When Ge1 Ir2 Zn1 (space group P4/mmm, #123) is calculated with r²SCAN, the density of states within about 0.2 eV of the Fermi level is 0.371 states/eV per atom, the Drude plasma energy (mean over directions) is 4.940 eV, the Drude plasma energy (in the basal plane) is 5.161 eV, the Drude plasma energy (along c) is 4.466 eV, the resistivity times mean free path, ρλ (mean over directions) is 17.72 10⁻¹⁶ Ω m² and the resistivity times mean free path, ρλ (in the basal plane) is 15.60 10⁻¹⁶ Ω m². We ran LDA on Al1 Cs1 Si1 (space group P6<sub>3</sub>/mmc, #194) and found that its elastic constant C44 is 13.72 GPa, its Poisson's ratio (Hill average) is 0.231, its longitudinal speed of sound in a polycrystal is 4.404 km/s, its transverse speed of sound in a polycrystal is 2.604 km/s and its elastic Debye temperature is 274.3 K. When Ge2 Hf1 O8 Pb1 (space group P2/m, #10) is calculated with HLE16, the hole mass (harmonic mean over directions) is 2.101 m_e. We ran HSE06 on Cu1 Ir1 Zn4 (space group P4/mmm, #123) and found that its lowest optical phonon at the zone centre (negative if imaginary) is 45.43 cm⁻¹. We ran LDA on Al1 Ga1 In2 Te4 (space group P1, #1) and found that its formation energy is -0.30 eV/atom. We ran PBEsol on In2 O5 Sr2 (space group I-42m, #121) and found that its lowest optical phonon at the zone centre (negative if imaginary) is 125.4 cm⁻¹, its mean electronic relative permittivity is 4.379, its long-wavelength refractive index (mean over directions) is 2.092 and its birefringence (extraordinary less ordinary index) is 0.036. We ran r²SCAN on Nb4VCrC2N4 (space group Cm) (+1.5% biaxial strain in the (100) plane) and found that its longest distance from Cr to its first shell of neighbours is 2.188 Å and its strain normal to the (100) plane is -0.933 %. When Cu1 Ta1 Ti1 V1 (space group Ama2, #40) is calculated with optB88-vdW, the density of states within about 0.4 eV of the Fermi level is 1.099 states/eV per atom and the energy of mixing from Ti2VCu and Ta2VCu in the P42/mmc structure is -24.76 meV/atom. We ran PET-OMat-S (machine-learned potential) on Al2 Co3 Ge2 (space group Immm, #71) and found that its shear modulus (Hill average) is 74.43 GPa, its Young's modulus (Hill average) is 190.9 GPa, its Poisson's ratio (Hill average) is 0.282, its longitudinal speed of sound in a polycrystal is 6.010 km/s, its transverse speed of sound in a polycrystal is 3.309 km/s and its elastic Debye temperature is 465.5 K. We ran HSE06 on B1 Cd1 Mg2 N3 (space group P6<sub>3</sub>/mmc, #194) and found that its calculated smallest direct gap is 0.700 eV. We ran HSE06 on Bi1 Ga1 O3 (space group R3c, #161) (in the BiAlO<sub>3</sub> lattice) and found that its calculated band gap is 4.14 eV. When Ag2 Al1 Ga1 S4 (space group I-4, #82) is calculated with r²SCAN, the lowest optical phonon at the zone centre (negative if imaginary) is 35.99 cm⁻¹, the mean electronic relative permittivity is 5.715, the long-wavelength refractive index (mean over directions) is 2.391 and the birefringence (extraordinary less ordinary index) is -0.068. When Ba2HgO2Cl2 (space group C2/m) is calculated with LDA, the bulk modulus is 52 GPa. We ran r2SCAN+D4 on Ga3AlPAs3 (space group Pmm2) (+1.5% biaxial strain in the (001) plane, other dimensions held) and found that its static dielectric constant is 12.4. We ran r2SCAN+D3(BJ)-ATM on Al1 Ga2 In1 O6 (space group R-3, #148) (under biaxial strain of +1.5% in the (0001) plane) and found that its volume is 10.7 Å³/atom. When titanic chloride (space group I-42m, #121) is calculated with LDA, the lowest optical phonon at the zone centre (negative if imaginary) is 71.74 cm⁻¹. When ordered Zr<sub>0.5</sub>Ti<sub>0.5</sub>V<sub>5</sub> (space group C2/m, #12) is calculated with MS1, the calculated band gap is 0.00 eV. We ran HSE06 on B4 Mn1 W1 (space group Immm, #71) and found that its calculated band gap is 0.00 eV. When Cl1 Na1 O2 (space group C2/c, #15) (+1% [001] uniaxial strain) is calculated with r²SCAN, the lowest optical phonon at the zone centre (negative if imaginary) is 78.39 cm⁻¹, the mean electronic relative permittivity is 2.543 and the long-wavelength refractive index (mean over directions) is 1.595. We ran PBEsol on monoclinic hafnium dioxide (sheared by +2.25% between the [001] and [010] axes) and found that its static dielectric constant is 18.2. Experimentally, unstrained HfO2 (monoclinic, P21/c) has a static permittivity of 18 (298 K, approximate). We ran LDA on diindium selenide (space group P-3m1, #164) (-1.5% biaxial (11-20) strain at constant perpendicular cell length) and found that its lowest optical phonon at the zone centre (negative if imaginary) is 97.02 cm⁻¹. When Ge5 Si1 (space group I-4m2, #119) (under biaxial strain of +0.8% in the (001) plane) is calculated with rSCAN, the volume is 22.6 Å³/atom. We ran PBEsol on ordered Sn<sub>0.4</sub>Si<sub>0.6</sub> (space group R-3m, #166) and found that its density of states within about 0.2 eV of the Fermi level is 0.034 states/eV per atom. We ran r²SCAN on As4 Ba3 Mg2 (space group C2/m, #12) (external pressure of 1.5 GPa) and found that its longest distance from Ba to its first shell of neighbours is 3.606 Å and its change in volume is -3.249 %.